First-principles data

amorphous InGaZnO4, O atom (bonded to 3 Ga and 1 Zn; 3.44 Å from the defect) at interstitial H (charge -1; as H on metal; nearest metals Zn at 1.6 Å, Zn at 1.7 Å, In at 3.2 Å, In at 3.2 Å and Ga at 3.3 Å) | r²SCAN (remark: such values missed their lab check; a learned potential made the glass; usually not the lowest form at this charge; the sign means little, as η is near 1) | nuclear quadrupole coupling constant C_Q of ¹⁷O: -4.28 MHz | asymmetry η$_{Q}$ of the quadrupole coupling tensor: 0.90